Computed values

crystal  symmetry  case  method  remark  static dielectric constant  measured
Cd₃Mg₃S₄Se₂  P3m1  -  DFT (PBEsol)  -  8  -
RbClF  I4/mmm  -  r2SCAN meta-GGA  -  8  -
Lu₂S₃  Fddd  -  DFT (PBEsol)  -  16  -
NaAg₂ScCl₆  R3̄  ε_[11̄00] = -1%, uniaxial  DFT (PBEsol)  -  10  -
InAl₃Sb₄  Pmm2  ε_[100] = +0.8%, uniaxial  DFT (PBEsol)  doubtful  15  -
MgZn3Te2SSe  Amm2  -  r2SCAN meta-GGA  -  9  -
Ag₂AlInSeS₃  P1  -  DFT (PBEsol)  doubtful  10  -
R-Nb₂O₅  -  +3.6% shear deformation between [010] and [001]  r2SCAN meta-GGA  -  22  unstrained Nb2O5 (amorphous): static permittivity 40
HIrS₂  P3m1  -  DFT (PBEsol)  -  11  -
coesite (SiO2)  C2/c  +1% biaxial strain in the (010) plane  DFT (PBEsol)  -  5  unstrained SiO2 (amorphous, fused quartz): static permittivity 3.9 (at 1 MHz)
Ag₃SO₄F  P4̄3m  -  DFT (PBEsol)  -  10  -
SrCaI₂Br₂  P1̄  -  r2SCAN meta-GGA  -  8  -